Computed values

Ga-Zn-O in the amorphous phase (Ga:Zn at. ratio 2:1), O atom (bonded to 2 Ga and 1 Zn; to 2 Ga and 2 Zn without the defect; 2.87 Å from the defect) at an O vacancy (charge +2; the missing O was bonded to 3 Ga; nearest metals Ga at 2.7 Å, Ga at 2.7 Å, Ga at 3.3 Å, Zn at 3.3 Å and Ga at 3.3 Å)
functional: HSE06 on r²SCAN geometries
remark: such values missed their lab check; a learned potential made the glass
¹⁷O quadrupole coupling constant (C_Q): 4.35 MHz

In-Ga-O in the amorphous phase (In:Ga at. ratio 1:5), O atom (bonded to 1 In and 2 Ga; 3.42 Å from the defect) at interstitial H (charge +1; as a hydroxyl; nearest metals Ga at 2.4 Å, Ga at 2.5 Å, Ga at 2.7 Å, Ga at 2.7 Å and In at 3.5 Å)
functional: LAK on r²SCAN geometries
remark: such values missed their lab check; a learned potential made the glass; includes a lasting rearrangement of the glass
¹⁷O quadrupole coupling constant (C_Q): 4.62 MHz

amorphous In-Zn oxide (In:Zn = 2:1), O atom (bonded to 3 In and 1 Zn; 3.72 Å from the defect) at an O vacancy (charge +2; the missing O was bonded to 3 In; nearest metals In at 2.1 Å, In at 2.5 Å, In at 2.8 Å, Zn at 3.0 Å and Zn at 3.3 Å)
functional: LAK on r²SCAN geometries
remark: such values missed their lab check; a learned potential made the glass; includes a lasting rearrangement of the glass
¹⁷O quadrupole coupling constant (C_Q): 3.11 MHz

In-Zn-O in the amorphous phase (In:Zn at. ratio 1:1), O atom (of a hydroxyl; neighbours Zn at 2.18 Å (which has 5 O), In at 2.24 Å (5 O), In at 2.25 Å (5 O); H at 0.986 Å; 0.99 Å from the defect) at interstitial H (charge +1; as a hydroxyl; nearest metals Zn at 2.3 Å, Zn at 2.3 Å, Zn at 2.6 Å, In at 2.6 Å and In at 2.8 Å)
functional: LAK on r²SCAN geometries
remark: such values missed their lab check; a learned potential made the glass
¹⁷O quadrupole coupling constant (C_Q): -4.79 MHz
EFG asymmetry parameter η: 0.58